Calculated properties

When monoclinic Tl$_{2}$ZrCl$_{4}$I$_{2}$ (No. 12) is calculated with SOGGA, the effective mass of electrons is 1.64 m₀.
When tetragonal Pb$_{4}$SnTe$_{5}$ (No. 139) is calculated with BLYP, the effective mass of electrons is 0.15 m₀.
When monoclinic Rb$_{2}$KTlCl$_{4}$ (No. 10) is calculated with revTPSS, the effective mass of electrons is 0.67 m₀.
We ran r2SCAN on tetragonal LiCaSb (No. 129) and found that its effective mass of electrons is 0.22 m₀.
When cubic MnZn$_{3}$Se$_{4}$ (No. 215) is calculated with v2-sregTM, the effective mass of electrons is 0.15 m₀.
When orthorhombic GaAlPSb (No. 25) is calculated with MS0, the effective mass of electrons is 0.17 m₀.
We ran PBEsol on monoclinic Zn$_{2}$SnSe$_{3}$S (No. 8) and found that its effective mass of electrons is 0.14 m₀.
We ran r2SCAN on trigonal CdZn$_{5}$S$_{5}$Se (No. 156) and found that its effective mass of electrons is 0.18 m₀.
When CsHS3 (P21) is calculated with r2SCAN+SOC, the effective mass of electrons is 1.09 m₀.
When monoclinic Cu$_{2}$CdSiSe$_{2}$Te$_{2}$ (No. 5) is calculated with PBEsol+D3, the effective mass of electrons is 0.06 m₀.
When rhombohedral SrIn$_{2}$P$_{2}$ (No. 166) is calculated with TASK, the effective mass of electrons is 0.14 m₀.
We ran r2SCAN+D3(BJ) on tetragonal Ga$_{2}$GeS (No. 122) and found that its effective mass of electrons is 0.09 m₀.
When cubic Sr3AsBr3 (Pm-3m, No. 221) is calculated with LDA, the effective mass of electrons is 0.39 m₀.
We ran LAK on tetragonal CsLiCdTe$_{2}$ (No. 119) and found that its effective mass of electrons is 0.21 m₀.
We ran TASK on monoclinic MgHgS$_{2}$ (No. 8) (remark: doubtful) and found that its effective mass of electrons is 0.37 m₀.
When ZrVBr6 (P-31m) is calculated with HSE06+D3(BJ), the effective mass of electrons is 1.02 m₀.